Simulation summary

[r2SCAN] Sr5O(PO4)3 (P63/m): mean Bader charge (Sr) = 1.68 e, mean Bader charge (P) = 3.86 e, mean Bader charge (O) = -1.54 e
[r2SCAN] Ti2Nb2Ir intermetallic (I4/mmm): mean Bader charge (Ti) = 1.20 e, mean Bader charge (Nb) = -0.30 e, mean Bader charge (Ir) = -1.81 e
[r2SCAN+U] BaCo2(AsO4)2 (P-1): mean Bader charge (Ba) = 1.67 e, mean Bader charge (Co) = 1.45 e, mean Bader charge (As) = 2.80 e, mean Bader charge (O) = -1.27 e
[r2SCAN] TaPd8Al2 intermetallic (Immm): mean Bader charge (Ta) = 1.62 e, mean Bader charge (Pd) = -0.68 e, mean Bader charge (Al) = 1.89 e
[r2SCAN+rVV10] Ba3SnBr2 (Immm): mean Bader charge (Ba) = 1.30 e, mean Bader charge (Sn) = -2.10 e, mean Bader charge (Br) = -0.90 e
[r2SCAN+rVV10] C7H6Cl4N2O2 (Cc): mean Bader charge (C) = 0.58 e, mean Bader charge (H) = 0.33 e, mean Bader charge (O) = -1.26 e, mean Bader charge (N) = -1.35 e, mean Bader charge (Cl) = -0.19 e
[r2SCAN] Ca2Rh2In3 intermetallic (C2/m): mean Bader charge (Ca) = 1.36 e, mean Bader charge (Rh) = -1.26 e, mean Bader charge (In) = -0.07 e
[r2SCAN] ScCu2Zn2 intermetallic (P21/m): mean Bader charge (Sc) = 1.58 e, mean Bader charge (Cu) = -0.66 e, mean Bader charge (Zn) = -0.13 e